Simulation summary

crystal & space group & case & theory & result \\
\hline
orthorhombic In4Se3 & #58 & +5.4% [010]/[001] shear strain & DFT-HSE06 & average nearest-neighbor distance 2.711 Å; smallest first-neighbour distance of indium 2.635 Å; maximum first-shell bond length around indium 3.605 Å \\
Nb3MoCu2Al6 & P3m1 & +1.5% shear strain between [11-20] and [0001] & DFT-r2SCAN & average nearest-neighbor distance 2.585 Å; smallest first-neighbour distance of molybdenum 2.817 Å; maximum first-shell bond length around molybdenum 3.153 Å \\
La2Mn2O5 & Pbam & on the lattice of La2Cu2O5 & DFT-r2SCAN & average nearest-neighbor distance 2.071 Å; avg. NN distance at the Mn site (4 neighbors) 1.962 Å \\
SnSi4Ge5 & Imm2 & +2.25% shear strain between [100] and [001] & DFT-r2SCAN & average nearest-neighbor distance 2.423 Å; smallest first-neighbour distance of tin 2.539 Å; maximum first-shell bond length around tin 2.564 Å \\